Calculated properties

compound; space group; system; functional; remark; result
extra H atom at an interstitial site near the amorphous HfO2/amorphous SiO2 interface; -; 0.8 Å into the amorphous SiO2 from interface 1, bonded to 1 O at charge +1, bonded to 1 Hf at charge -1; HSE06; one site in one model; "spin-only total magnetic moment of the supercell, charge state -1 0.00 μ_B; shortest bond length of the H atom, to Hf, charge state -1 1.801 angstrom; IAO atomic charge of H for the defect in charge state -1 -0.27 e"
T-phase (P42/nmc) Hf0.5Zr0.5O2 (101) film with 5 layers of metal ions and vacuum on both sides; -; indexed on a 3.6 × 3.6 × 5.2 Å cell, Hf and Zr in alternate planes, with 1 × (3 O replaced by 2 N) on each face per 45 Å² cell; r²SCAN+rVV10; "not checked against measurements; it may have no barrier to the lower form; only metastable"; "average Bader charge on the cations of cation plane 1, counting from the surface of higher vacuum energy 2.56 e; average Bader charge on the cations of cation plane 2, counting from the surface of higher vacuum energy 2.66 e; average Bader charge on the cations of cation plane 3, counting from the surface of higher vacuum energy 2.68 e; average Bader charge on the cations of cation plane 4, counting from the surface of higher vacuum energy 2.65 e; average Bader charge on the cations of cation plane 5, counting from the surface of higher vacuum energy 2.56 e"
HCl(ads) on CoSi2(111) with Si termination and a precoverage of 16.1 Si/nm²; -; 1.12 nm² cell; optB88-vdW//rev-vdW-DF2; the same calculation in rev-vdW-DF2 missed its lab check on clean surfaces; "E_ads (negative if bound) -0.23 eV; change in adsorbate binding energy from the clean surface (positive = weakened, negative = strengthened) 0.02 eV"
surface reaction AlHCl_ads → AlH_ads + Cl_ads on IrAl(110), Al/Ir termination; -; -; harmonic transition-state theory on r²SCAN+rVV10//rev-vdW-DF2; the same calculation in rev-vdW-DF2 missed its lab check on barriers; log10 of the backward rate constant in site⁻¹ s⁻¹ at 300 °C and unit coverages 11.3
Si–N bond cleavage by aqueous OH⁻ in the silicon nitride cluster model Si(NH2)2(OH)-N(SiH3)2; -; 3 further explicit waters, etchant at 1 mol/L, associative path; ωB97M-V/SMD//B3LYP-D4; this method missed its lab check; "Gibbs free energy of the reactant complex relative to the separated reactants at 25 °C -7.7 kJ/mol; relative Gibbs energy of TS1 (Si-O formation, 25 °C, separated reactants taken as zero) 50.9 kJ/mol; Gibbs free energy of the intermediate (adduct) relative to the separated reactants at 25 °C 23.6 kJ/mol; free energy of the second transition state (Si–N bond breaking) relative to the isolated reactants at 25 °C 49.2 kJ/mol; Gibbs free energy of the product complex relative to the separated reactants at 25 °C -23.7 kJ/mol"
low-density non-crystalline InGaZnO4 (mass density 5.24 g/cm³); -; In atom (bonded to 6 O at 2.05 to 2.41 Å), defect-free, quenched sample 3; LAK on r²SCAN geometries; "such values missed their lab check, which had only other elements; a learned potential made the glass"; ¹¹⁵In NMR quadrupolar coupling parameter C_Q 236 MHz
V–Ni pair (neutral atoms, isolated); -; lowest electronic state found, spin-unrestricted; scalar-relativistic r²SCAN; -; "⟨S**2⟩ at r = 1.1 Å 3.80; ⟨S**2⟩ at r = 1.2 Å 3.76; ⟨S**2⟩ at r = 1.3 Å 3.77; ⟨S**2⟩ at r = 1.4 Å 3.77; ⟨S**2⟩ at r = 1.5 Å 3.79; ⟨S**2⟩ at r = 1.6 Å 3.82"
indium zinc oxide (amorphous, 1 In per 1 Zn); -; O atom (neighbours Zn at 1.91 Å (which has 5 O), In at 2.16 Å (6 O), In at 2.21 Å (6 O), In at 2.26 Å (6 O)), defect-free, quenched sample 4, 1 eV broadening, energy scale calibrated to ZnO's measured peak; LAK with a full core hole on r²SCAN geometries; "not checked against measurements; a learned potential made the glass"; "O K-edge absorption intensity at the top of peak 1 of 2 (as a cross section) 0.89 Mb; σ_abs at O K-edge peak 2 of 2 0.69 Mb"
gaseous AsS; -; name: arsenic monosulfide; B2GP-PLYP-D3(BJ)//ωB97X-D3(BJ); "not checked against measurements; spin-contaminated"; vertical photodetachment energy of the anion 1.79 eV
N(CH3)2 adsorbed on (110)-oriented, Al/Ni-terminated NiAl after prior adsorption of 7.5 Cl atoms per nm²; -; 0.94 nm² cell; rev-vdW-DF2; this method missed its lab check on clean surfaces; "energy of formation from CH4(g), NH3(g) and H2(g) 1.67 eV; change in adsorbate binding energy from the clean surface (positive = weakened, negative = strengthened) 0.20 eV"
bare WC(0001), ending in W; -; etch step SF6(g) → 3 F (each on 1 W) + SF3 (near the surface, with no covalent bond to it), where the SF3 is held as a cation (SF6 breaking its S-F bond), 0.88 nm² cell; transition-state theory on r²SCAN+rVV10; not checked against measurements; "log10 of the pseudo-first-order rate constant in s⁻¹ per free site, from the gas at 1 Torr and 25 °C 4.6; log10 of the pseudo-first-order rate constant in s⁻¹ per free site, from the gas at 1 Torr and 250 °C 3.9; log10 of the pseudo-first-order rate constant in s⁻¹ per free site, from the gas at 1 Torr and 600 °C 3.8; log10(k/s⁻¹) from the adsorbed state at 25 °C 10.5; log10(k/s⁻¹) from the adsorbed state at 250 °C 11.5; log10(k/s⁻¹) from the adsorbed state at 600 °C 12.1"
w-Al0.75Sc0.25N:Gd with Gd at 8.33% of cation sites; -; stress-free, one quasi-random Al32Sc12Gd4N48 cell; LDA; -; "ε⊥(0) relative to c at fixed strain 10.21; c-axis static dielectric constant, strain-clamped 14.03"
amorphous Al2O3 with 7.2 OH per nm²; -; "reaction C4H10O3P* + H* → C4H10 + HO3P* at a full inhibitor layer of butylphosphonic acid (bound by BuPO3H2 + OH* → PC4H10O3* + H2O; 5.4 per nm²), 1.11 nm² cell"; optB88-vdW//r²SCAN+rVV10; "r2SCAN+rVV10 missed its lab check on layers' densities and losses; a higher saddle may lie on the way; one patch of a glass that a learned potential made; other bonds change too; the slab has a lower form"; activation energy 3.28 eV
cubic diamond (C); -; substitutional Ce, charge +2, no free-carrier scattering, 1e20 defects/cm³; HSE06 (partly with r²SCAN force constants) + T-matrix and Boltzmann transport; "the same calculation in r2SCAN missed its lab check on dopants that give free carriers; from a small supercell, whose images affect the defect strongly"; "average inverse relaxation time for phonon-defect scattering at 4 THz (mass term only) 9.5 ns⁻¹; average inverse relaxation time for phonon-defect scattering at 6 THz (mass term only) 260 ns⁻¹; average inverse relaxation time for phonon-defect scattering at 8 THz (mass term only) 690 ns⁻¹; average inverse relaxation time for phonon-defect scattering at 12 THz (mass term only) 95 ns⁻¹; average inverse relaxation time for phonon-defect scattering at 16 THz (mass term only) 59 ns⁻¹; average inverse relaxation time for phonon-defect scattering at 24 THz (mass term only) 75 ns⁻¹"
gaseous TaFCl3; -; name: trichlorofluorotantalum; ωB97M-V//ωB97X-D3(BJ); spin-contaminated; change in anion energy upon geometry optimization from the neutral structure -0.67 eV
YMgZn; P-62m, hexagonal; r2SCAN structure; r²SCAN+SOC + Boltzmann transport with a constant mean free path; "the same calculation in r2SCAN missed its lab check; so anisotropic that a polycrystal's value can lie far from the mean"; "ordinary Hall coefficient for B ∥ a and ωcτ ≪ 1 at 295 K (RH < 0 for electrons) 0.791 ×10⁻¹⁰ m³/C; low-field ordinary Hall coefficient RH at 295 K for B ∥ c 11.2 ×10⁻¹⁰ m³/C; ordinary RH at 295 K (low-field limit, directional average, negative if electron-like) 4.25 ×10⁻¹⁰ m³/C"